Calculated properties

compound	symmetry	system	theory	remark	result
elementary step CH2N* + * → CH2* + N* on Mo(111)	-	-	r²SCAN+rVV10//rev-vdW-DF2	not checked against measurements	reaction energy (each species adsorbed separately) -0.54 eV
monoclinic hafnium(IV) oxide	P21/c	interstitial Ti, total spin moment of 1 μB in the +3 charge state and 0 μB in the +2 charge state	DFT-r2SCAN	the spin is unsure; this method missed its lab check	transition level above valence band (+3/+2) 2.45 eV; transition level below conduction band (+3/+2) 2.14 eV
AlCl3 adsorbed on dried amorphous SiO2, with strained, exposed Si and 1.4 free OH per nm²	-	coverage 0.69 per nm², reacted: split into AlCl2 (on O) and Cl (on Si), 1 Al-Cl bond opened	ωB97M-V//r²SCAN+rVV10	the same calculation in r2SCAN+rVV10 missed its lab check; one small patch, and a learned potential made the glass; counts from the monomer, though the vapour can be largely dimers; the surface is metastable, as it has a lower form; other products may be lower	reactive adsorption energy from the gas (negative if exothermic) -2.97 eV
amorphous Si3N4, surface groups: 4.3 NH2/nm² + 4.3 NH/nm²	-	reaction N-H* + Mo(MeCp)(CO)2(NO) → N-Mo(CO)2(NO)* + MeCpH (Mo(MeCp)(CO)2(NO) = dicarbonyl(methylcyclopentadienyl)(nitrosyl)molybdenum), supercell area of 1.16 nm²	ωB97M-V//r²SCAN+rVV10	not checked against measurements; its edge-sharing tetrahedra may be unusually reactive; one patch of a glass that a learned potential made; the slab has a lower form	reaction energy (from the separated reactants to the adsorbed products) 0.34 eV; reaction energy (from the separated reactants to the separated products) 0.87 eV; reaction energy (from the separated reactants to the separated products, with the surface annealed) 0.45 eV; desorption energy of the gaseous product 0.53 eV